Formula, Space group, Case, lab value, Theory, Remark, Result
ScSbTe3, Pnma, (102) surface, -, r2SCAN+rVV10, may be polar, surface energy 0.31 J/m2
cadmium germanium nitride, #26, -, -, r²SCAN, -, volume 13.1 Å³/atom
Cs3Te2S, P-62m, (11-20) surface, -, r2SCAN+rVV10, about 0.7 eV more on a face of like energy, semilocal electron affinity 1.96 eV; semilocal ionisation energy 2.82 eV
tetragonal SrSnO3, I4/mcm, -, -, "r2SCAN (on a learned potential's structures, which DFT didn't relax again where its forces were small, with any size correction from that potential's own relaxations)", here with no correction for the supercell's size, migration barrier for interstitial Cu along the easiest path 1.404 eV
brannerite-type MgV2O6, C2/m, -, -, r²SCAN, -, depth of the self-trapped electron's level 1.15 eV; electron self-trapping energy 0.42 eV; self-trapping energy of an electron on a metal or metalloid 0.42 eV
defect chalcopyrite zinc gallium telluride, -, neutral missing Zn atom, -, r2SCAN+rVV10, -, change of the net moment by a vacancy 0.00 μB
BiGaO3, #161, -, -, G0W0 from r2SCAN (with r2SCAN's spin-orbit coupling added), -, calculated least direct gap by G0W0 with spin-orbit coupling 4.30 eV; calculated excess of the least direct gap over the band gap by G0W0 with spin-orbit coupling 0.28 eV
Y2CoAl8, #123, -, -, "r2SCAN, from the Fermi surface", -, mean plasma frequency 4.50 eV
Sb4(CO4)(PO4)3, #8, -, -, vdW-DF-cx, -, density 4.61 g/cm³; energy above competing phases 113 meV/atom; states at Fermi level 0.30 per eV per atom
scheelite-type zirconium germanate, -, (001) face, -, r²SCAN, "on (001), O next to Zr, H to O and Zr", barrier to splitting adsorbed H2O in the try's functional 0.38 eV; transition-state energy for splitting H2O in the try's functional -0.62 eV
Mg2V4O9, #9, -, -, r2SCAN+U, -, formation energy -2.64 eV/atom
Mg15Zn16SnS32, #119, -, -, r2SCANh, -, formation energy -1.27 eV/atom
Li2BaSe2, P-3m1, interstitial H, -, "r2SCAN, against HSE06's band edges", -, "defect's donor level, below the conduction-band bottom 1.75 eV; defect's acceptor level, above the valence-band top 1.65 eV; defect's deepest level, from the nearer band edge 1.65 eV; formation energy of interstitial H⁺ at the valence-band top 0.22 eV"
Sr3MgV12O32, #12, -, -, r2SCAN+U, the magnetic order is undecided, largest atomic moment 0.77 μB; magnetisation 0.07 T; lead of parallel spins over the best other order 0.0 meV per magnetic atom
HfGe, #71, -, -, r²SCAN, -, net magnetic moment 0.00 μB/atom
Y3InN, Pm-3m, interstitial C, -, r²SCAN, -, binding energy of one added C atom -0.72 eV; volume that one added C atom takes up 7.9 Å³; change of the cell's net moment with one C atom added 0.00 μB
AgMgInSe3, Cm, (010) surface, -, r2SCAN+rVV10, -, ionization energy 5.75 eV
Dy6TmS8, Fm-3m, -, -, r²SCAN, -, density 7.02 g/cm³; energy above competing phases -6 meV/atom; states at Fermi level 0.29 per eV per atom
BaAg5, #191, -, -, GGA-PBEsol, -, formation energy -0.16 eV/atom
Zr2ZnAl3, #166, (11-20) face, -, r²SCAN, -, surface energy 1.89 J/m2
rock-salt HfN, Fm-3m, no spin, "HfN (B1, Fm-3m): formation enthalpy -1.91 eV/atom (298 K)", r²SCAN, -, formation energy -1.88 eV/atom
ordered Ba0.5Sr0.5HfO3, #225, (211) face, -, the study of adsorption in HSE06+D4 (starting from r2SCAN's structures), -, adsorption energy of F by HSE06+D4 -0.167 eV
Hf2BN, #63, Sn at infinite dilution, -, r²SCAN, -, heat of solution of Sn on N's site 5.36 eV; heat of solution of Sn on N's site at saturation 6.36 eV; change of volume by one atom of Sn on N's site 25.4 Å³
VMnSb2, #164, -, -, r²SCAN, with most of the surface rearranged, mean surface energy of the equilibrium shape 0.69 J/m²; share of the equilibrium shape on its main form of face 89 %; flatness of the equilibrium shape 1; elongation of the equilibrium shape 1.251; sphericity of the equilibrium shape 0.84; formation energy of a 5 nm particle -0.081 eV per atom
LaRh3B2, #191, neutral missing La atom, -, r²SCAN, -, change of the net moment by a vacancy 0.00 μB
beta-iron monoboride, #62, (210) face, FeB (Pnma): work function 3.6 eV, r²SCAN, -, work function 5.03 eV
CaZnSi2P4, #82, -, -, HSE06, -, formation energy -0.44 eV/atom
Y4Si3, #220, Se at an interstitial site, -, r²SCAN, -, volume that one added Se atom takes up 18.8 Å³; change of the cell's net moment with one Se atom added 0.00 μB
Al2(CN2)3, #167, -, -, r²SCAN, -, electronic permittivity by r2SCAN 3.58
Sr2Ru3O10, C2/m, -, -, HSE06, -, calculated least direct gap 1.41 eV
Cs8Hg7MnH8F48, #8, (021) face, -, r²SCAN, perhaps lowered by a distortion, surface energy 0.23 J/m2
In4BiTe2, #141, -, -, HSE06, -, calculated band gap 0.00 eV